| Formula | Symmetry | Theory | Remark | Result |
|---|---|---|---|---|
| CsPaS3 | Cmcm | HSE06 | - | calculated electronic band gap 2.54 eV |
| CoTeO4 | P21/c | r2SCAN+U+rVV10 | - | volume per atom 11.1 Å3/atom |
| trigonal CoMn₂F₆ | P-31m, No. 162 | r2SCAN | - | mass per unit volume 4.30 g/cm3; decomposition energy ΔEd (compound minus competing phases) 52 meV/atom; cohesion energy 4.45 eV/atom |
| trigonal Rb₂LiAlH₆ | P-3m1, No. 164 | AFQMC on cohesion (with the RPA's size correction) | - | auxiliary-field QMC cohesive energy E_coh 2.45 eV/atom; fraction of the cohesive energy due to electron correlation 28 % |
| monoclinic PrCuSe₂ | P2₁/c, No. 14 | r2SCANh | 4f moments left out | total magnetic moment per atom 0.00 μB/atom |
| MnNi3Be2 | P4/mmm | r2SCAN | - | mass per unit volume 7.09 g/cm3; decomposition energy ΔEd (compound minus competing phases) 8 meV/atom; cohesion energy 4.53 eV/atom; N(EF) 0.25 per eV per atom |
| hexagonal BaSr₂Ag₃P₃ | P6₃/mmc, No. 194 | HSE06 | - | calculated minimum vertical gap between the valence and conduction bands 0.97 eV |
| tetragonal RbZn₄InSb₄ | I4, No. 79 | r2SCAN | - | total magnetic moment per atom 0.00 μB/atom |
| monoclinic Li₄SiS₄ | C2/c, No. 15 | TASK | - | calculated Eg^dir − Eg (TASK) 0.18 eV |
| orthorhombic Li₃TaO₄ | Pmn2₁, No. 31 | PBE | - | mass per unit volume 4.74 g/cm3; decomposition energy ΔEd (compound minus competing phases) 9 meV/atom; cohesion energy 5.68 eV/atom |
| tetragonal KBaCaNbO₅ | P4/nmm, No. 129 | r2SCAN | - | calculated minimum vertical gap between the valence and conduction bands 3.83 eV |
| monoclinic Li₃NiFeO₅ | C2, No. 5 | r2SCAN | the magnetic order is undecided | total magnetic moment per atom 0.00 μB/atom |